DFT results

CaB2S4 (space group I-4)
functional: DD-RSH-CAM
calculated E_g: 5.01 eV

ordered Ba0.5Ca0.5Nb2O4 (space group Pma2)
functional: r²SCAN
formation enthalpy: -2.88 eV atom⁻¹

CdZnGe2O6 (space group R3)
functional: r²SCAN
clamped-ion permittivity ε_∞ computed with the r2SCAN functional: 4.09

3R-MoTe2 (space group R3m)
functional: r²SCAN
effective hole mass m_h* along the direction of largest mass: 2.24 m_0
VB1–VB2 splitting at the VBM: 1.09 eV
minimum energy separation to the next conduction band for states near the CBM: 0.70 eV
smallest energy separation to the next band among states near the valence band maximum: 1.00 eV
mean intralayer effective mass of holes with the r²SCAN functional: 1.23 m_0

SnGeO3 (space group R-3)
functional: r2SCAN+rVV10
effective hole mass m_h* along the direction of largest mass: 0.65 m_0
VB1–VB2 splitting at the VBM: 2.45 eV
minimum energy separation to the next conduction band for states near the CBM: 1.14 eV
smallest energy separation to the next band among states near the valence band maximum: 2.28 eV
hole effective mass averaged in the layer plane: 0.65 m_0

H20Si17O7F14 (space group P1)
functional: the Bethe-Salpeter equation (on r2SCAN's bands)
BSE-calculated electron–hole binding energy of the lowest-lying spin-singlet exciton: 1.503 eV
splitting between the lowest singlet and the lowest bright exciton: 0.000 meV
energy spacing from the lowest singlet exciton (S_1) to the first nondark one: 0.000 meV
total oscillator strength of the lowest bright exciton: 4.46 per nm³
lowest bright exciton oscillator strength for optimally polarised light: 13.4 per nm³
singlet–triplet energy gap ΔE_ST: 429.9 meV

LaAgAl4Ge2 (space group R-3m)
functional: PBEsol
phonon-limited electrical resistivity at room temperature in the lowest-resistivity direction: 14.32 μΩ-cm
ρ_max/ρ_min over crystal directions: 4.47
resistivity due to phonon scattering at 77 K, calculated with Ziman's formula: 2.82 μΩ-cm
phonon-limited (1/ρ)(dρ/dT) at room temperature: 0.37 % per K
Drude scattering time τ at room temperature: 18.3 fs
PBEsol plasma energy: 3.72 eV

CaSiBr (space group P-3m1)
functional: r2SCAN+rVV10
ρ: 3.16 g/cc
decomposition energy ΔE_d (compound minus competing phases): 53 meV/atom
E_coh per atom: 4.16 eV atom⁻¹
total density of states (TDOS) at E_F: 0.07 per eV per atom

BaMgGe2 (space group Pnma)
functional: PBEsol
net magnetic moment μ: 0.00 Bohr magnetons per atom

LaThP2 (space group P4/mmm)
functional: PBEsol
formation enthalpy: -1.57 eV atom⁻¹

YPt2 (space group Cmcm)
functional: PBEsol
electrical resistivity of a square nanowire 8 nm wide at room temperature: 20.8 μΩ-cm

BiGeAsO6 (space group P312)
functional: HSE06
calculated direct band gap: 4.31 eV
ρ: 7.09 g/cc
decomposition energy ΔE_d (compound minus competing phases): 15 meV/atom

SrLa2Ga2O7 (space group I4/mmm)
functional: HSE06
calculated direct band gap: 4.97 eV

Rb2ZnSnO4 (space group Pc), temperature: 300
functional: Boltzmann equation in PET-MAD, on a structure that the potential relaxed and DFT didn't
MLIP-predicted mean relative line width of the phonon modes at room temperature from the Peierls-Boltzmann equation: 10.5 %

W3Be2B2 (space group Immm)
functional: isotropic Eliashberg theory in PBEsol
superconducting T_c within the isotropic approximation to Eliashberg theory: 0.5 K

RaBaPt2 (space group Amm2)
functional: r²SCAN
ρ: 10.21 g/cc
E_coh per atom: 4.49 eV atom⁻¹
total density of states (TDOS) at E_F: 0.11 per eV per atom

half-Heusler ScPdSb, temperature: 300
functional: r²SCAN
lattice thermal conductivity along the most conductive direction at room temperature (BTE, r2SCAN): 13.15 W/(m·K)
lattice thermal conductivity along the least conductive direction at room temperature (BTE, r2SCAN): 13.15 W/(m·K)
max-to-min anisotropy ratio of the phonon thermal conductivity at room temperature from r²SCAN BTE calculations: 1.00
average LTC at room temperature excluding isotope scattering, from r2SCAN Boltzmann transport calculations: 13.55 W/(m·K)
mean phonon Γ/ω at room temperature (r2SCAN BTE): 0.5 %
coherence fraction κ_C/(κ_P + κ_C) at room temperature from r2SCAN BTE calculations: 0.0 %

RbBi2F7 (space group Cmmm)
functional: PET-MAD, harmonic, on a structure that the potential relaxed and DFT didn't
lowest zone-center optical phonon frequency (MLIP, imaginary shown as negative): -66 cm⁻¹
ML-potential frequency of the top Gamma-point phonon excluding the LO shift: 458 cm⁻¹
lowest phonon frequency at cell-doubling wavevectors from a machine-learning potential (negative if imaginary): -69 cm⁻¹
wavenumber of the largest imaginary mode from a machine-learned force field (written as negative, 0 if absent): -69 cm⁻¹
upper limit of the phonon spectrum predicted by an ML potential: 507 cm⁻¹

Sn2WO6 (space group P3)
functional: r2SCAN+rVV10
cell volume per atom: 14.2 A^3/atom

ScTaO3F2 (space group Pba2)
functional: G0W0 from r2SCAN, before the exciton
calculated G0W0 band gap without excitonic effects: 4.80 eV

ReO3 (space group Cmcm)
functional: r²SCAN
formation enthalpy: -1.57 eV atom⁻¹
observed: ReO3 (Pm-3m): formation enthalpy -605 kJ/mol, or -1.57 eV/atom

pyrochlore-type WO3
functional: r²SCAN
ρ: 5.73 g/cc
decomposition energy ΔE_d (compound minus competing phases): 50 meV/atom
E_coh per atom: 6.39 eV atom⁻¹
observed: WO3 (P21/c): density 7.16 g/cm³, cohesive energy 2439.8 kJ/mol (standard enthalpy of atomisation at 298 K)

Na2PSe3 (space group C2/m), temperature: 300
functional: Boltzmann equation in PET-MAD, on a structure that the potential relaxed and DFT didn't
wave-like tunneling fraction of κ_L at room temperature from the Boltzmann transport equation with a machine learning potential: 17 %
four-phonon scattering rate normalized to the total rate for heat-carrying phonons at room temperature (BTE with MLP force constants): 14 %
mean free path above which phonons carry half of the heat at room temperature (Boltzmann transport, machine-learned potential): 8.0 nm

CaAgSb (space group P63mc)
functional: r²SCAN
ρ: 5.97 g/cc
decomposition energy ΔE_d (compound minus competing phases): -72 meV/atom
E_coh per atom: 3.30 eV atom⁻¹

PdBiSb (space group P213)
functional: r²SCAN
cell volume per atom: 24.5 A^3/atom

Na2InSn (space group Pmmm), species: O2
functional: r2SCAN+rVV10
energy released on O2 uptake: 7.58 eV per molecule
first-step gravimetric O2 capacity: 4.3 %

TlSbO3 (space group Fd-3m)
functional: r²SCAN
high-frequency relative permittivity: 5.99

SrMg2Pd (space group Cmcm)
functional: r2SCAN, for the best-conducting or the mean polarisation
lowest plasmon energy (best-conducting or mean polarization): 8.95 eV

SnPo (space group R-3m)
functional: HSE06 with spin-orbit coupling
bandgap calculated using HSE06 with SOC: 0.00 eV
E_inv (HSE06, negative for inverted bands): -0.98 eV
topological bandgap E_g,topo (HSE06): 0.00 eV

AcPtSn (space group P-62m)
functional: PBEsol
ω_ln: 9.0 meV
λ⟨ω²⟩: 25 meV²

Sr4In2N (space group I41/amd)
functional: r2SCAN+rVV10
solar absorptivity of a planar surface: 54 %
localised surface plasmon Q factor (−ε_1/ε_2) for 1064 nm light: 0.00
R at 1064 nm: 44 %
visible light transmittance of a film 10 nm thick: 31 %
absolute reflectance anisotropy between polarizations at 1064 nm: 9 points
principal plasma energy ratio ħω_p,mid/ħω_p,max: 1

KHBr2 (space group P4/mbm)
functional: r2SCAN+rVV10
pressure dependence of the mean index of refraction d⟨n⟩/dP: 32.71 10⁻³ per GPa
maximum stress-optic coefficient: 17.5 per TPa
highest AO figure of merit for longitudinal acoustic waves: 21.04 10⁻¹⁵ s³/kg
maximum Brillouin figure of merit n⁷p²/(ρv): 329.7 10⁻⁹ m² s/kg